| Formula | Case | Theory | Remark | Result |
|---|---|---|---|---|
| H atom transfer from adsorbed CH₃N(CH₂)CH₂ to the Al-terminated Ni₂Al₃(10-11) surface, leaving CH₃N(CH)CH₂* | - | optB88-vdW//rev-vdW-DF2 | not checked against measurements | Δ_rE for separately adsorbed species 0.24 eV |
| Langmuir–Hinshelwood step cyclo[C(O)CCH₂CHCHCHCHCH](a) + O(a) → cyclo[C(O)CCH₂CHCHCCHCH](a) + OH(a) over Rh(100) | - | r2SCAN+rVV10//rev-vdW-DF2 | not checked against measurements | Δ_rE for separately adsorbed species -0.23 eV |
| bare rutile GeO2(110) | etch step *GeCl + HCl(g) → *GeCl-Cl + H (on 1 O) (HCl splitting its H-Cl bond; once the site has reacted with 1 HCl), 1.07 nm² cell | r2SCAN+rVV10 | not checked against measurements; other bonds change too; sensitive to the slab's thickness | energy change on forming the product from the separated reactants -1.51 eV |
| reaction SiH2I2* → SiHI2* + H* on Si-terminated IrSi(011) (axes b < a < c) precovered with 2.5 CH2CHCH2 per nm² | surface cell area 1.57 nm² | rev-vdW-DF2 | not checked against measurements; it may split as it lands; the layer rearranges into a higher form than its reference, and a lower one may exist | Δ_rE for separately adsorbed species -1.78 eV |
| 2×1 dimer-reconstructed diamond(100) surface, one H per dimer atom | etch step (*C)2(*CH)CH + Cl(g) → (*C)2(*CH)C• + HCl(g) (Cl• taking H), 1.01 nm² surface cell | HSE06-D3(BJ)//r2SCAN+rVV10 | not checked against measurements; without the halogen atom's spin-orbit coupling | E_rxn, isolated reactants to isolated products 0.09 eV |
| wurtzite ZnO(0001) carrying 5.6 bridging OH groups per nm² | etch step *Zn + *OH + HF(g) + H2O(g) → *Zn-F + H2O(g) + H2O(g) (HF turning OH into H2O, with H2O as the proton's relay), 1.08 nm² surface cell | RPBE//r2SCAN+rVV10 | not checked against measurements; the polar slab has an unscreened field | ΔE_rxn (separated reactants → separated products, best site found) -0.58 eV |
| hydroxylated (0001) surface of α-Al₂O₃ with a bridging OH density of 15.3 nm⁻² | reaction O-H* + (O)2HfCl2* → (O)3HfCl* + HCl (later ligand exchange; following O-H* + HfCl4 → O-HfCl3* + HCl and then O-H* + O-HfCl3* → (O)2HfCl2* + HCl; the grafted Hf is bonded to two O and one OH of the surface), 1.37 nm² surface cell | r2SCAN+rVV10 | not checked against measurements | reaction energy to separated products at the most favorable site found 1.56 eV |
| bond-breaking step CH₃CH₂I* → CH₃CHI* + H* on iodine-precovered molybdenum (110), 5.3 I nm⁻² | surface cell area 1.12 nm² | r2SCAN+rVV10//rev-vdW-DF2 | not checked against measurements; the layer rearranges into a higher form than its reference, and a lower one may exist | Δ_rE for separately adsorbed species 0.46 eV |
| reaction Ta(NH3)Cp(CO)2* → Ta(NH2)Cp(CO)2* + H* on N-terminated ε-TaN(10-11) | - | optB88-vdW//rev-vdW-DF2 | this method puts whole depositions too far uphill; a bond is so stretched that an adsorbate may be little more than its pieces; a pose with a barely broken bond is lower | Δ_rE for separately adsorbed species -1.42 eV |
| reaction IrO(hfac)* → Ir(hfac)* + O* on Ir(100) | hfac: hexafluoroacetylacetonate | r2SCAN+rVV10//rev-vdW-DF2 | this method puts whole depositions too far uphill | Δ_rE for separately adsorbed species -0.14 eV |
| CH₂N* dissociation to CH₂* and N* on NiSi(010) with mixed Ni/Si termination (indexed with b < a < c) | - | RPBE//rev-vdW-DF2 | not checked against measurements | Δ_rE for separately adsorbed species -0.85 eV |
| reaction AlCl₂I* → AlCl₂* + I* on Al-terminated D023-ZrAl₃(110) | - | rev-vdW-DF2 | this method puts whole depositions too far uphill | Δ_rE for separately adsorbed species -0.12 eV |
| Ge(110) surface with its remaining dangling bonds terminated by H | reaction F* + H* → HF(g) (recombinative desorption) at two top atoms that face each other across a trough (Ge-F and Sn-H), 1.36 nm² surface cell | rev-vdW-DF2//r2SCAN+rVV10 | not checked against measurements | energy of reaction to the separated products 1.31 eV; reaction energy ΔE before by-product desorption, products adsorbed 0.88 eV; energy required to desorb the gaseous product 0.43 eV |
| reaction Si2H6* → 2 SiH3* on Ru/Si-terminated CsCl-type RuSi(110) precovered with 7.2 Cl per nm² | surface cell area 0.97 nm² | r2SCAN+rVV10//rev-vdW-DF2 | not checked against measurements; the surface itself rearranges; the layer rearranges into a higher form than its reference, and a lower one may exist | Δ_rE for separately adsorbed species 0.01 eV |
| pristine Ta(110) surface | reaction F* + BF2* → BF3 (ligand's removal by a reducing agent's fragment; following BF3 → BF2* + F*; the grafted B is bonded to three Ta of the surface), 1.23 nm² surface cell | rev-vdW-DF2//r2SCAN+rVV10 | not checked against measurements | energy of reaction to the separated products 1.31 eV; reaction energy ΔE before by-product desorption, products adsorbed 0.58 eV; energy required to desorb the gaseous product 0.73 eV |
| hydroxylated monoclinic HfO2(001), with 7.6 bridging OH per nm² | reaction O-H* + O-SiH(NMe2)2* → (O)2SiH(NMe2)* + HNMe2 (later ligand exchange; following O-H* + SiH(NMe2)3 → O-SiH(NMe2)2* + HNMe2; the grafted Si is bonded to one O of the surface), 1.06 nm² cell | rev-vdW-DF2//r2SCAN+rVV10 | not checked against measurements | ΔE_rxn (to separated products) 0.92 eV; ΔE_rxn to the separated products at the best site found 0.17 eV |
| clean rutile SnO₂(110) surface | etch step *SnF2 + HF(g) → *SnF2-F + H (on 1 O) (HF splitting its H-F bond; once the site has reacted with 2 HF), 1.29 nm² surface cell | HSE06-D3(BJ)//r2SCAN+rVV10 | not checked against measurements; sensitive to the slab's thickness | energy change on forming the product from the separated reactants 0.73 eV |
| dissociation of adsorbed cyclo[CH(SiI)CHCHCHCH] into adsorbed Cp and SiI on the Si-terminated HfSi(210) surface (lattice parameters b < c < a) | - | rev-vdW-DF2 | not checked against measurements | Δ_rE for separately adsorbed species -0.32 eV |
| formation of CH₃CH(CH₃)O* and SiI* from SiIOCH(CH₃)₂* on (021)-oriented C49-TiSi₂ with silicon termination (axis convention a < c < b) | - | rev-vdW-DF2 | not checked against measurements | Δ_rE for separately adsorbed species -0.72 eV |
| loss of one Cl atom from adsorbed Al(CH₃)Cl₂ to the Al/Ru-terminated RuAl(110) surface, leaving Al(CH₃)Cl* and Cl* | - | RPBE//rev-vdW-DF2 | this method puts whole depositions too far uphill | Δ_rE for separately adsorbed species 0.02 eV |
| the reaction SiCl* → Cl* + Si* on Ni-terminated δ-Ni2Si(100) (axes b < a < c) precovered with 15.3 Si per nm² | 1.05 nm² cell | optB88-vdW//rev-vdW-DF2 | not checked against measurements; the surface itself rearranges | Δ_rE for separately adsorbed species -0.01 eV |
| borophosphosilicate glass (BPSG) with 3 B and 2 P atoms per 14 Si atoms (Si₂₈B₆P₄O₇₅ cell) | reaction P=O + H2 → P(H)-OH of one molecule with one P=O bond, one typical site, bond length 1.45 Å, first shell of attacked P: O at 1.45, 1.56, 1.56, 1.58 Å, first shell of double-bonded O: 1 P | PBE0-D3(BJ) on r2SCAN+rVV10 geometries | the same calculation in r2SCAN+rVV10 missed its lab check on reaction energies; the glass is a bond-switching model | reaction energy ΔE referenced to the isolated molecule and the bare glass, negative if favorable 0.64 eV |
| cleavage of adsorbed cyclo[CH(SiI₂)CHCHCHCH] into adsorbed cyclopentadienyl and adsorbed SiI₂ on the mixed Co/Si-terminated CoSi₂(110) surface | - | rev-vdW-DF2 | not checked against measurements; an adsorbate has partly split | Δ_rE for separately adsorbed species 0.05 eV |
| β-Si3N4(10-10) with 4.5 NH2 and 4.5 NH per nm² | reaction N-H* + WF6 → N-WF5* + HF (first ligand exchange), 1.32 nm² cell | RPBE//r2SCAN+rVV10 | not checked against measurements; other bonds change too | E(separated products) − E(separated reactants) -0.06 eV; relative energy of the adsorbed product state before desorption (separated reactants = 0) -0.31 eV; ΔE_des (gaseous product) 0.25 eV |